First-principles data

Crystal & Symmetry & System & Method & Remark & Result \\
\hline
monoclinic Y$_{3}$Pt$_{8}$Cu & #8 & neutral point defect Y$_{\mathrm{Pt}}$ (site 1 of 4), 36-atom cell & DFT (PBEsol) & - & average outward breathing displacement of the defect's nearest neighbours 0.042 Å; maximum atomic displacement in the host lattice 0.599 Å \\
Rb2Bi2O5 & P1 & - & MACE-MPA-0 (machine-learned potential) & doubtful: the cells may differ in a second way, such as a distortion that only some of them made, so their differences needn't come from the stated change & compression modulus 23 GPa \\
tetragonal Mg$_{4}$AgCu & #97 & (100) surface, 6.5 Å film & HISS & doubtful: it includes the strain energy of another functional's geometry & surface formation energy 0.99 J/m2 \\
rhombohedral BeZn$_{3}$S$_{2}$Se$_{2}$ & #160 & (11$\bar{2}$0) surface, 3.8 Å film & SG4 & - & ionization potential 6.04 eV \\
monoclinic SnGe$_{2}$Te$_{6}$ & #15 & (110) surface, 8.7 Å film & r2SCAN meta-GGA & - & calculated energy gap 0.00 eV \\
monoclinic Zr$_{3}$MoC$_{2}$N$_{2}$ & #8 & (010) surface, 4.8 Å film & SevenNet-l3i5 (machine-learned potential) & - & surface formation energy 2.48 J/m2 \\
Ca2PdAu & P21/m & (010) surface, 4.5 Å film & MS0 & - & vacuum work function 3.12 eV \\
tetragonal ZrTa$_{3}$Nb$_{4}$ & #123 & point defect Hf$_{\mathrm{Zr}}$, 1 in 4 & HSE06 hybrid DFT & - & N(E) within ~0.4 eV of E$_{F}$ 1.230 states/eV per atom \\
rhombohedral Ba$_{6}$Ni$_{5}$O$_{15}$ & #155 & - & DFT (PBEsol) & - & enthalpy of formation -1.87 eV/atom \\
AgTlGeF6 & P312 & O substituting for F, 16.7% O & DFT-LDA & - & calculated widest band gap in the vicinity of the Fermi level 2.637 eV; calculated E$_{LUMO}$ − E$_{HOMO}$ 0.308 eV \\
RhCo2Pt & I-4m2 & - & r2SCAN meta-GGA & - & volume per atom 13.0 Å^3/atom \\
orthorhombic Ga$_{3}$AlSb$_{4}$ & #23 & - & r2SCAN meta-GGA & - & unit cell dimension a 3.150 Å; length of lattice vector b 7.712 Å; c-axis lattice parameter 15.45 Å \\
tetragonal MgSc$_{2}$Au & #123 & neutral point defect Mg$_{\mathrm{Au}}$, 32-atom cell, from the pure elements & HSE06 hybrid DFT & doubtful: it includes the strain energy of another functional's geometry & formation enthalpy 1.88 eV \\
hexagonal Pt$_{2}$Te & #194 & point defect I$_{\mathrm{Te}}$, 1 in 8 & r2SCAN+SOC & - & substitution energy E$_{sub}$ 1.29 eV \\
trigonal CoPt$_{2}$Ni$_{9}$ & #164 & - & EAM (force field) & - & isotropic shear modulus μ (Hill approximation) 74.10 GPa; Hill-averaged Young's modulus 198.0 GPa; highest zone-center phonon frequency of the computed cell 306.6 1/cm; enthalpy of mixing ΔH$_{mix}$ from the Pm$\bar{3}$m end members PtNi$_{3}$ and CoNi$_{3}$ -3.733 meV/atom; VRH Poisson's ratio 0.336; polycrystalline longitudinal sound velocity 4.995 km/s \\
PbF$_{3}$ & - & thin film exposing the (001) face, about 9 Å thick, with Br for the outermost F & HSE06 hybrid DFT & - & ionization potential 8.22 eV \\
Pt2SSe3 & P3m1 & - & optB88-vdW & doubtful: the average over energy may be far from the value at the Fermi level itself, and can even change the other way & N(E) within ~0.4 eV of E$_{F}$ 0.198 states/eV per atom \\
tetragonal La$_{2}$Y$_{2}$Ge$_{2}$O & #139 & - & r2SCAN+D3(BJ)-ATM & - & enthalpy of formation -1.61 eV/atom \\
Hf2Nb2WC5 & R3m & Ge substituting for C (next to 6 Hf), 1 in 20 & MACE-MPA-0 (machine-learned potential) & - & substitution energy E$_{sub}$ 3.75 eV \\
orthorhombic PbFe$_{2}$SnO$_{6}$ & #31 & - & DFT (PBEsol) & not the ground state & volume per atom 11.1 Å^3/atom \\
tetragonal TiSn$_{2}$O$_{6}$ & #136 & point defect N$_{\mathrm{O}}$ (site 2 of 2), 1 in 24 & SevenNet-l3i5 (machine-learned potential) & - & substitution energy E$_{sub}$ 4.07 eV \\
BaAu$_{2}$InSn & - & thin film exposing the (100) face, about 9 Å thick, with Pd for the outermost Au & r2SCAN meta-GGA & doubtful & N(E) within ~0.2 eV of E$_{F}$ 0.699 states/eV per atom \\
Mg2Ga2Al3 & C2/m & In substituting for Ga, 1 in 8 & r2SCAN meta-GGA & - & unit cell dimension a 9.527 Å; length of lattice vector b 4.049 Å; c-axis lattice parameter 6.748 Å; average distance from the dopant site to its 9 nearest neighbors 2.872 Å; ΔV/V (per-atom volumes) 1.994 % \\
TiNi2Te3 & P21/m & Nb substituting for Ti, 1 in 4 & r2SCAN+rVV10+SOC & - & N(E) within ~0.4 eV of E$_{F}$ 0.728 states/eV per atom \\